AM05 predicts that anticotunnite magnesium germanide (+1.6% biaxial strain parallel to (001)) has a mean density of states in a window of roughly ±0.4 eV centred on E<sub>F</sub> of 0.222 states/eV per atom. DFT-r2SCAN predicts that In<sub>4</sub>Al<sub>2</sub>NSb<sub>5</sub> (space group No. 6) has a mean density of states in a window of roughly ±0.4 eV centred on E<sub>F</sub> of 0.142 states/eV per atom. DFT (LDA) predicts that W2Re3S6Se4 (space group Cm) has a mean density of states in a window of roughly ±0.4 eV centred on E<sub>F</sub> of 0.360 states/eV per atom. HSE06+D3(BJ) predicts that C<sub>4</sub>N<sub>5</sub>S<sub>3</sub> (space group No. 2) has a mean density of states in a window of roughly ±0.4 eV centred on E<sub>F</sub> of 0.152 states/eV per atom.